DFT results

When F at an interstitial site (F(i)) in orthorhombic tritantalum pentanitride is calculated with DD-RSH-CAM (remark: the guest may have taken a host atom's site), the nearest-neighbour F–Ta distance, charge state +5 is 2.14 Å.